Calculated properties

1. Σ51 (117)[1-10] symmetric tilt grain boundary in fcc Cu, T = 0 K, tension ⊥ GB, fixed transverse cell, 48-site bicrystal, min. width 2.5 Å, GB–GB distance 12 Å, E_cut = 450 eV: RPBE (remark: not checked against measurements; usually a few % past an instability) ideal tensile strength (maximum normal stress) 13.1 GPa